Computed values

Crystal & Space group & Case & Functional & Remark & In-plane normal stress (along [001], at the highest stress, positive in tension) [GPa] & In-plane normal stress (perpendicular to [001] in the plane, at the highest stress, positive in tension) [GPa] & Shortest Cd-Te distance (among the unstrained crystal's neighbours, at the highest stress) [Å] & Longest Cd-Te distance (among the unstrained crystal's neighbours, at the highest stress) [Å] \\
\hline
Cd1 Te1 & F-43m & in biaxial tension in (110), equal strains in the plane, free along its normal & r2SCAN & past the first instability in r2SCAN & 6.27 & 6.64 & 2.89 & 3.27 \\